Simulation summary

A Ga atom (neighbours O at 1.83, 1.84 and 1.88 Å; nearest metal Zn at 2.92 Å; 1.84 Å from the defect) with the most spin in its sphere at an O vacancy (charge +1; the missing O was bonded to 1 In, 1 Ga and 2 Zn; nearest metals Ga at 1.8 Å, In at 2.0 Å, Zn at 2.1 Å, Zn at 2.1 Å and Zn at 3.5 Å) in amorphous phase of In-Ga-Zn-O with 1:3:6 cation stoichiometry was studied in r2SCAN (remark: not checked against measurements; a learned potential made the glass; this method's Ga and In couplings were 30 to 70% too small in two measured radicals; the isotropic part lacks core polarization; this form is never the stable one in HSE06), where its isotropic ⁶⁹Ga hyperfine coupling equals 1827 MHz, its principal ⁶⁹Ga hyperfine value (smallest in size) equals 1763 MHz, its principal ⁶⁹Ga hyperfine value (middle in size) equals 1765 MHz and its principal ⁶⁹Ga hyperfine value (largest in size) equals 1954 MHz.
AlMe3 adsorbed on hydroxylated α-Al2O3(0001), with 15.3 bridging OH per nm² (molecular adsorption, coverage 0.73 nm⁻²) was studied in ωB97M-V//r2SCAN+rVV10 (remark: not checked against measurements; counts from the monomer, though the vapour can be largely dimers), where its adsorption energy (negative if bound) equals -1.71 eV.
hexagonal CuSe (geometry optimized at the r²SCAN level) was studied in HSE06 + Boltzmann transport with a constant mean free path (remark: not checked against measurements), where its transverse orbital magnetoresistance Δρ/ρ (averaged over three axes, with field times mean free path at 100 T nm) equals 0.88 %, its transverse orbital magnetoresistance Δρ/ρ (averaged over three axes, with field times mean free path at 1000 T nm) equals 31 %, its longitudinal orbital magnetoresistance Δρ/ρ (averaged over three axes, with field times mean free path at 100 T nm) equals 0.37 % and its longitudinal orbital magnetoresistance Δρ/ρ (averaged over three axes, with field times mean free path at 1000 T nm) equals 4.3 %.
HfCl4 adsorbed on OH/H2O-terminated AlN(0001), 3 OH and 1 H2O per 4 top Al atoms (coverage 1.00 per nm², reacted: split into HfCl3 (on O) and Cl (unbound), 1 Hf-Cl bond opened) was studied in rev-vdW-DF2//r2SCAN+rVV10 (remark: not checked against measurements; the slab has an unscreened polarization field; the surface is metastable, as it has a lower form; other products may be lower), where its reactive adsorption energy from the gas (negative if exothermic) equals -2.17 eV.
pseudomorphic Os on Ni(110) was studied in r2SCAN+rVV10 (remark: this method missed its lab check on wetting), where its energy per atom to add monolayer 1 from the unstrained bulk metal (negative if it wets) equals 1.22 eV, its energy per atom to add monolayer 2 from the unstrained bulk metal equals 0.78 eV, its energy per atom to add monolayer 3 from the unstrained bulk metal equals 1.12 eV, its change in surface energy from the first monolayer, against the bulk metal equals 2.30 J/m², its binding energy per atom of the first monolayer against free atoms (positive if bound) equals 7.34 eV and its energy per atom to bury the first monolayer under the substrate's top layer equals -0.60 eV.
Within transition-state theory on HSE06-D3(BJ)//r2SCAN+rVV10, (1-ethyl-1,4-cyclohexadiene)(ethylbenzene)ruthenium adsorbed on a full inhibitor layer of (dimethylamino)trimethylsilane (bound by SiMe3(NMe2) + H* → SiC3H9* + C2H7N; 2.8 per nm²), less one molecule per cell, on a-SiO2 with a surface OH coverage of 4.1 per nm² (supercell area 1.45 nm², p_gas = 10 Pa) (remark: not checked against measurements; one patch of a glass that a learned potential made; the slab has a lower form; with estimated vibrations) is found to have a log10 of the equilibrium fractional coverage by the intact molecule, ignoring reactions (250 °C) of -7.0.
An ordered monolayer of the thiol C12H23F3S (R-SH → RS* + H*, R = 12,12,12-trifluorododecyl, H* on a surface anion) on clean TiO2 anatase (101) (2.58 molecules per square nanometre, with 1 in the computational cell) was studied in rev-vdW-DF2 (remark: this kind of calculation missed its lab check; such tilts were far too large; protons moved, so the layer isn't quite the equation's product), where its tilt of the tails from the surface normal equals 63 degrees.
Within HSE06 on r2SCAN geometries, an O atom (neighbours Ga at 1.87 Å (which has 4 O), In at 2.14 Å (5 O), In at 2.20 Å (4 O); 3.39 Å from the defect) at an O vacancy holding one H (charge 0; as H on metal; the missing O was bonded to 1 In, 1 Ga and 1 Zn; nearest metals Zn at 1.7 Å, Ga at 1.9 Å, In at 2.8 Å, Ga at 3.2 Å and Zn at 3.7 Å) in low-density a-InGaZnO4 model with ρ = 4.75 g·cm⁻³ (remark: a learned potential made the glass; it may ionize in a larger cell; this form is never the stable one in HSE06) is found to have a net s spin on the atom (in its PAW sphere) of 0.010 electrons and a net p spin on the atom (in its PAW sphere) of 0.032 electrons.